| formula | system | functional | remark | result |
|---|---|---|---|---|
| Si(111) with one F bonded to every outermost Si atom | etch step (*Si)2SiF2 → the surface without it + SiF2(g) (SiF2 leaving; once the site has reacted with 1 F2), A = 1.15 nm² per surface cell | transition-state theory on RPBE//r2SCAN+rVV10 | r2SCAN+rVV10 missed its lab check on barriers; a lower path may exist; an adsorbed atom starts beneath the surface; the products lie above the transition state | log10 of the rate constant of crossing the barrier in s⁻¹ (25 °C) -14.4; log10 of the rate constant of crossing the barrier in s⁻¹ (250 °C) -1.6; log10 of the rate constant of crossing the barrier in s⁻¹ (600 °C) 5.3 |
| a-SiO2 surface, OH coverage 4.1 nm⁻² | reaction O-H* + (O)2Si(OEt)2* → (O)3Si(OEt)* + EtOH (later ligand exchange; following O-H* + Si(OEt)4 → O-Si(OEt)3* + EtOH and then O-H* + O-Si(OEt)3* → (O)2Si(OEt)2* + EtOH; the grafted Si is bonded to two O of the surface), lateral cell area of 1.45 nm² | transition-state theory on RPBE//r2SCAN+rVV10 | r2SCAN+rVV10 missed its lab check on barriers; may be largely strain; one patch of a glass that a learned potential made | log10 of the rate constant of crossing the barrier in s⁻¹ (100 °C) -14.9; log10 of the rate constant of crossing the barrier in s⁻¹ (200 °C) -9.1; log10 of the rate constant of crossing the barrier in s⁻¹ (300 °C) -5.3; log10 of the rate constant of crossing the barrier in s⁻¹ (400 °C) -2.7 |